Task: estimate the DFT (LDA) result for β-tin(II) sulfide (remark: doubtful: the gap is so narrow that the bands may be inverted).
Answer: electron effective mass 0.20 m_e
In the lab, SnS (Pnma) shows an electron mass of 0.45 m_e (density-of-states, approximate).

Task: estimate the DFT-PBEsol result for KLiNb2O6 in R3m (+1.6% biaxial strain in the (0001) plane, other dimensions held).
Answer: electron effective mass 1.76 m_e

Task: estimate the revPBE result for tetragonal NaYGe2O6 in #123.
Answer: electron effective mass 0.21 m_e

Q: What does DFT-PBE give for rhombohedral scandium orthoaluminate (ScAlO3) in #155?
A: The electron effective mass is 1.89 m_e.

Q: What does DFT (LDA) give for orthorhombic Pb2PTaO6 in #38?
A: The electron effective mass is 0.42 m_e.

Q: What does DFT-PBEsol give for rhombohedral LiYSe2 in #166?
A: The electron effective mass is 0.40 m_e.

Q: What does PBE+U give for Zn2SSe in P3m1 (+1% biaxial strain in the (0001) plane, other dimensions held)?
A: The electron effective mass is 0.15 m_e.

Q: What does PBE+D3(BJ) give for KLaSn2O6 in P4/mmm (+3% uniaxial strain along [001], other dimensions held)?
A: The electron effective mass is 0.18 m_e.

Q: What does GLLB-SC give for orthorhombic Ga3PAs2 in #25?
A: The electron effective mass is 0.08 m_e.

Q: What does PW91 give for trigonal Hf2Zr2S3Se5 in #156 (+3% biaxial strain in (0001), no Poisson relaxation)?
A: The electron effective mass is 0.55 m_e.

Q: What does DFT-PBEsol give for beta-magnesium diphosphate in #12 (-0.8% (001) biaxial strain)?
A: The electron effective mass is 0.46 m_e.

Task: estimate the DFT-PBE result for orthorhombic B3NP2 in #44 (+2% (100) biaxial strain) (remark: doubtful).
Answer: electron effective mass 0.39 m_e

Task: estimate the PBE+D4 result for trigonal potassium diiodoargentate(I) (KAgI2) in #164.
Answer: electron effective mass 0.25 m_e

Task: estimate the DFT (LDA) result for a nanosheet of indium(II) selenide (InSe) (+0.75% in-plane biaxial strain).
Answer: electron effective mass 0.16 m_e

Q: What does GLLB-SC give for tetragonal zirconium oxide (ε_[110] = +1%, uniaxial)?
A: The electron effective mass is 1.01 m_e.

Q: What does PBEsol+SOC give for antifluorite disodium selenide (+1% (110) biaxial strain)?
A: The electron effective mass is 0.23 m_e.

Task: estimate the vdW-DF result for rhombohedral lithium hexachloroniobate (LiNbCl6) in #148 (uniaxial strain ∥ [0001]: -2.4%, transverse dimensions constant).
Answer: electron effective mass 1.78 m_e

Task: estimate the DFT-PBE result for HgZnS2 in Cm (+1.6% biaxial strain in the (001) plane).
Answer: electron effective mass 0.06 m_e

Task: estimate the vdW-DF-C09 result for orthorhombic LiBiS2 in #38.
Answer: electron effective mass 0.47 m_e

Task: estimate the DFT-PBE result for NaBiTe2 in Fdd2.
Answer: electron effective mass 0.21 m_e

Task: estimate the WC result for tetragonal Rb2CaH4 in #139 (-3% biaxial strain in (110), no Poisson relaxation).
Answer: electron effective mass 0.70 m_e

Task: estimate the DFT (LDA) result for a nanosheet of gallium(II) telluride (GaTe) (+0.8% in-plane biaxial strain).
Answer: electron effective mass 0.26 m_e

Q: What does DFT-PBE give for rhombohedral ScInGa2O6 in #146 (shear strain of +4.5% between the [1-100] and [11-20] directions)?
A: The electron effective mass is 0.29 m_e.

Q: What does DFT-PBE give for GaCl2 in Pnna (+3% biaxial strain in the (001) plane, other dimensions held)?
A: The electron effective mass is 1.17 m_e.

Task: estimate the GFN1-xTB (tight binding) result for cubic TiGeSi4N8 in #216 (remark: doubtful).
Answer: electron effective mass 6.49 m_e

Task: estimate the DFT-PBE result for hexagonal MgCd2S3 in #186.
Answer: electron effective mass 0.17 m_e

Task: estimate the DFT-PBEsol result for orthorhombic BaSrZr2O6 in #25.
Answer: electron effective mass 0.57 m_e

Q: What does DFT-PBE give for trigonal Ba3ZrSn2O9 in #164?
A: The electron effective mass is 0.32 m_e.

Task: estimate the DFT-PBEsol result for monoclinic Sc3InAl2N6 in #5 (ε_[001] = -1%, uniaxial).
Answer: electron effective mass 0.45 m_e

Task: estimate the DFT (LDA) result for trigonal ZrSi5C6 in #156.
Answer: electron effective mass 0.31 m_e

Task: estimate the GLLB-SC result for monoclinic ordered Ge0.3125Si0.6875 in #6.
Answer: electron effective mass 0.27 m_e

Q: What does SCAN give for cubic SrPbHf2O6 in #225 (lattice parameters set to SrCaHf2O6 values)?
A: The electron effective mass is 0.37 m_e.